Computed values

Formula  System  Theory  Remark  Layer-resolved CBM weight (layer 5, numbered bottom to top) [%]  Layer-resolved CBM weight (layer 6, numbered bottom to top) [%]
6-layer stack of BN in Ab Ca Ab Bc Ab Bc stacking  stacking written from the bottom layer up, anion sites capitalized  r²SCAN+rVV10  not checked against measurements  14  4
6-layer stack of MoS2 in AbA BcB AbA BcB CaC BcB stacking  stacking written from the bottom layer up, anion sites capitalized  rev-vdW-DF2 with spin-orbit coupling  not checked against measurements  7  2